First-principles data

- gaseous Ga(CF3), name: (trifluoromethyl)gallium: ωB97X-D3(BJ) zero-point vibrational energy (ZPVE) 0.339 eV, lowest harmonic vibrational frequency 106 cm^-1, highest vibrational frequency in the harmonic approximation 1192 cm^-1